1. interstitial F in a stack of monoclinic HfO<sub>2</sub>(010) sandwiched between TiN(001) electrodes, 2.0 Å from the electrode's outer plane at interface 1, 9.4×10¹³ per cm²: LAK (remark: one site in one model; the defect moves or rebonds away from this site; includes another atom's leaving its site; includes a wider rearrangement of the stack; only its sign was checked against measurements) shift of the electron barrier (positive if the effective work function rises) 0.36 eV
2. product complex of the gas-phase reaction Hf(CH3O)(MeCp)2(CH3) + Si(OH)(NH2)3 → Hf(OSi(NH2)3)(CH3O)(MeCp)(CH3) + MeCpH, singlet; second reactant: a molecular model of a silanol on nitride; surface modeled: silicon nitride; MeCpH: 1-methylcyclopentadiene: ωB97X-D3(BJ) Hf-C distance (bond that the reaction breaks) 3.96 Å, Hf-C Mayer bond order (bond that the reaction breaks) 0.02, H-O distance (bond that the reaction breaks) 2.56 Å, H-O Mayer bond order (bond that the reaction breaks) 0.00, Hf-O distance (bond that the reaction forms) 1.96 Å, Hf-O Mayer bond order (bond that the reaction forms) 0.96
3. a free-standing (210) film of 5 cation layers cut from brookite (Pbca) TiO2, indexed on a 9.2 × 5.4 × 5.1 Å cell, bare: r²SCAN+rVV10 (remark: not checked against measurements) surface stress along the cell's 5.12 Å edge (positive if tensile) -2.96 N/m, surface stress perpendicular to the cell's 5.12 Å edge (positive if tensile) 0.09 N/m, magnitude of the shear surface stress along the cell's 5.12 Å edge 0.00 N/m
4. a shorted capacitor of polar (Pca21) Hf0.5Zr0.5O2 (111) between Ru(0001) electrodes, 6 cation planes thick, ordered alloy, hcp Ru strained to fit the film, abrupt single-domain model, polarization counted from cubic fluorite: PBEsol with a finer k-mesh on r²SCAN+rVV10 geometries (remark: the same calculation in HSE06 missed its lab check) electron barrier (interface that the polarization points away from) 1.55 eV, electron barrier (interface that the polarization points toward) 1.73 eV, hole barrier (interface that the polarization points away from) 2.46 eV, hole barrier (interface that the polarization points toward) 2.28 eV
5. otherwise clean GaN(10-10) under −3.0% in-plane strain, reaction NH3(g) + CH3* → NH2* + CH4(g) (exchange with a surface group; the molecule's H atom bonds to the surface group's C atom, and the rest of the molecule stays on the surface) at a surface Ga atom, a neighbouring N bears H, 1.24 nm² cell: transition-state theory on ωB97M-V//r²SCAN+rVV10 (remark: not checked against measurements) log10 of the rate of crossing the barrier in s⁻¹ (from the gas at 1 Torr, per free site, 700 °C) 2.0, log10 of the rate of crossing the barrier in s⁻¹ (from the gas at 1 Torr, per free site, 900 °C) 2.0, log10 of the rate of crossing the barrier in s⁻¹ (from the gas at 1 Torr, per free site, 1100 °C) 2.1, log10 of the rate constant of crossing the barrier in s⁻¹ (from the adsorbed state, 700 °C) 4.6, log10 of the rate constant of crossing the barrier in s⁻¹ (from the adsorbed state, 900 °C) 6.1, log10 of the rate constant of crossing the barrier in s⁻¹ (from the adsorbed state, 1100 °C) 7.2
6. NH<sub>2</sub>/H-terminated AlN(10-10) (one NH<sub>2</sub> per surface Al, one H per surface N), reaction N-AlMe2* + H → N-AlMe(CH2)* + H2 (hydrogen abstraction by a radical; following N-H* + AlMe3 → N-AlMe2* + CH4; the grafted Al is bonded to one N and one NH2 of the surface), 0.93 nm² cell: r²SCAN+rVV10 (remark: not checked against measurements; no other adsorption site was searched) adsorption energy before reaction (negative if bound) -0.07 eV
7. SiO<sub>2</sub>-covered Si<sub>3</sub>N<sub>4</sub>, Si atom (bonded to 1 H at 1.46 Å, 1 O at 1.63 Å and 2 N at 1.69 to 1.82 Å; 0.7 Å into the amorphous Si3N4 from the interface) in a stack: r²SCAN ΔSCF on HSE06 geometries (remark: atoms' shifts narrowly missed their lab check; one small model of the interface; the frozen core made Si's shifts 12% too large in test molecules) core-level Si 2p binding-energy shift (relative to the mean line inside the amorphous Si3N4) 0.04 eV
8. unsupported (111) nanosheet of 5 cation layers taken from the cubic P-43m polymorph of ZrO<sub>2</sub>, at -3% biaxial strain, bare, held to its symmetry: r²SCAN+rVV10 (remark: not checked against measurements; keeps its phase only while its symmetry is held) spacing between cation layers 1 and 2 (counted from the polarization's positive face) 3.075 Å, spacing between cation layers 2 and 3 (counted from the polarization's positive face) 3.076 Å, spacing between cation layers 3 and 4 (counted from the polarization's positive face) 3.071 Å, spacing between cation layers 4 and 5 (counted from the polarization's positive face) 3.010 Å
9. short-circuited NiSi<sub>2</sub>(001)/HfO<sub>2</sub>(001)/NiSi<sub>2</sub>(001) capacitor with a ferroelectric Pca2_1 film and Si-terminated electrodes, 8 cation planes thick, fluorite-type NiSi2 strained to fit the film, abrupt single-domain model, polarization counted from cubic fluorite: r²SCAN+rVV10 (remark: not checked against measurements; the electrode is strained by up to 6.7%; an electrode reconstructed) out-of-plane electric field in the film (negative if it opposes the polarization) -1.7 MV/cm
10. an NbOI2-type monolayer of NbOBr2, at +4% biaxial strain, relaxed from a polar start: r²SCAN (remark: the same calculation in r2SCAN+rVV10 missed its lab check) polar displacement of the metals along the metal-oxygen chain axis 0.248 Å
11. the second intermediate in the aqueous cleavage of the Si-O bond of Si(OSiH3)(OH)2-OSiH3 (a cluster model of SiO2) by water (helped by H3PO4), 3 further explicit waters, etchant at 1 mol/L, associative path; at this point: adduct: B3LYP-D4/C-PCM Si-O distance (bond to the leaving group) 1.794 Å
12. GaN (wurtzite), Y content 16.7% of cation sites, (0001) film at -1% biaxial strain, one quasi-random Ga40Y8N48 cell: r²SCAN+rVV10 (remark: not checked against measurements) static permittivity perpendicular to c (at fixed strain) 10.45, static permittivity along c (at fixed strain) 12.20
13. the aqueous cleavage of the Si-N bond of Si(NHSiH3)2(NH2)-NHSiH3 (a cluster model of silicon nitride) by water (helped by H3PO4), 3 further explicit waters, etchant at 1 mol/L, associative path: LC-ωPBE-D3(BJ)/SMD//B3LYP-D4 (remark: this method missed its lab check; probably overstates the barrier, as another protonated group would leave first; another path, with a much lower barrier, may be taken instead; ωB97M-V's Si-N barriers are far below those from measured etch rates) Gibbs energy barrier at 25 °C (largest rise from the reactants or any minimum reached first, even off the path) 59.1 kJ/mol, log10 of the Eyring rate per bond in s⁻¹ (25 °C, 1 mol/L of etchant) 2.4
14. anatase TiO2 with 1 La for Ti and 1 interstitial Li in 8 formula units, lowest arrangement found, stress-free, space group P1, the ideal anatase cell's axes a ≤ b: DFT-LDA (remark: not checked against measurements) lattice constant a 3.761 Å, lattice constant b 3.838 Å, lattice constant c 10.158 Å, volume per formula unit 36.66 Å³, largest deviation of a cell angle from 90° 0.2 degrees
15. gas-phase reaction SiMe3(OMe) + H2O → SiMe2(OH)(OMe) + CH4: ωB97M-V//PBE0-D3(BJ) (remark: not checked against measurements; the barrier from the reactants' complex may be much higher) activation enthalpy at 298 K (one step, from separated reactants) 177.8 kJ/mol, Gibbs energy of activation at 298 K and 1 bar (one step, from separated reactants) 224 kJ/mol, Gibbs energy of activation at 500 K and 1 bar (one step, from separated reactants) 256 kJ/mol, Gibbs energy of activation at 700 K and 1 bar (one step, from separated reactants) 288 kJ/mol
16. amorphous In-Ga-Zn-O (In:Ga:Zn = 5:1:6), O atom (bonded to 1 In, 1 Ga and 2 Zn; 2.85 Å from the defect) at interstitial H (charge -1; as H on metal; nearest metals Zn at 1.7 Å, Zn at 1.8 Å, Zn at 2.7 Å, Zn at 3.1 Å and Zn at 3.2 Å): r²SCAN (remark: not checked against measurements; a learned potential made the glass; usually not the lowest form at this charge; without the cell's charged background, about 0.2 eV higher per unit of positive charge; with the core hole its sign may differ) initial-state O 1s binding-energy shift (relative to its element's mean in the defect-free film) 0.10 eV, initial-state O 1s binding-energy shift (relative to the same atom without the defect) -0.21 eV
17. β-Ga<sub>2</sub>O<sub>3</sub>, As<sub>O</sub> center, on the O site with 3 Ga neighbours at a mean 1.91 Å, net spin 0 μB at charge +3 and 1 μB at charge +2, in a metastable form at charge +3: HISS (remark: it has rearranged away from the named sites; one charge is never the lowest (negative U); this method missed its lab check) transition level above valence band (+3/+2) 3.18 eV, transition level below conduction band (+3/+2) 2.21 eV
18. alpha-Al2O3 (space group R-3c), Ca on Al's site, net spin 1 μB at charge 0 and 0 μB at charge -1: HISS (remark: the carrier changes its orbital on the way; from an extrapolated curve; such barriers missed their lab check, and real ones can be far lower) classical capture barrier from the configuration-coordinate curves (hole capture at charge -1) 0.00 eV
19. zincblende Al<sub>0.75</sub>Sc<sub>0.25</sub>N with 4.17% of the cations replaced by Be and 4.17% of the anions by O, stress-free, one quasi-random Al34Sc12Be2N46O2 cell: r²SCAN+rVV10 (remark: not checked against measurements) lattice constant a 4.478 Å
20. Mo(110) (clean surface), (diisopropylamino)silane adsorbed on a full inhibitor layer of (dimethylamino)trimethylsilane (bound by SiMe3(NMe2) → SiC5H14N* + ½ H2; 2.0 per nm²), 1.54 nm² cell: optB88-vdW//r²SCAN+rVV10 (remark: not checked against measurements; its electronic state is in doubt) molecular adsorption energy (negative if bound) -0.56 eV
21. amorphous In-Ga-Zn-O (In:Ga:Zn = 1:1:4), Ga atom (bonded to 4 O; 3.81 Å from the defect) (the higher in coupling of 2 such) at interstitial H (charge -1; as H on metal; nearest metals Zn at 1.6 Å, Zn at 1.7 Å, Zn at 2.9 Å, Ga at 3.2 Å and In at 3.5 Å): r²SCAN (remark: such values missed their lab check; a learned potential made the glass; usually not the lowest form at this charge; includes a lasting rearrangement of the glass) quadrupole coupling C_Q of ⁷¹Ga 12.7 MHz, field-gradient asymmetry η 0.59
22. S-doped (11-21)[1-100] symmetric tilt grain boundary in hcp Ru, substituting for Ru, 2.39 solute atoms per nm²: r²SCAN shortest S-Ru distance 2.35 Å, Bader charge of the S solute -0.57 e, expansion normal to the boundary, relative to the clean one -0.02 Å
23. amorphous In-W-Zn-O (In:W:Zn = 3:1:2): r²SCAN (remark: a learned potential made the glass; not checked against measurements) share of O atoms with coordination number 1 0 %, share of O atoms with coordination number 2 16 %, share of O atoms with coordination number 3 45 %, share of O atoms with coordination number 4 39 %, share of O atoms with coordination number 5 0 %
24. amorphous In-Ga-Zn-O (In:Ga:Zn = 3:1:2), Ga atom (bonded to 4 O; 2.89 Å from the defect) at interstitial H (charge -1; as H on metal; nearest metals Zn at 1.7 Å, In at 2.0 Å, Ga at 2.9 Å, Zn at 2.9 Å and Zn at 3.2 Å): LAK on r²SCAN geometries (remark: such values missed their lab check; a learned potential made the glass; usually not the lowest form at this charge; the sign means little, as η is near 1) quadrupole coupling C_Q of ⁷¹Ga -9.1 MHz